compound & space group & method & average volume per atom [Å^3/atom] \\
\hline
AlCW2 & P6_3/mmc & r2SCAN meta-GGA & 13.2 \\